Simulation summary

YBiSbO4Br (space group #139)
functional: GGA-PBE
remark: doubtful: it includes the strain energy of another functional's geometry
ΔE_mix vs. P4/mmm YBi2O4Br and P4/mmm YSb2O4Br: -12.29 meV per atom

Y2Bi3SbO8Br2 (space group #107)
functional: DFT-LDA
remark: doubtful: it includes the strain energy of another functional's geometry
ΔE_mix vs. P4/mmm YBi2O4Br and P4/mmm YSb2O4Br: -7.051 meV per atom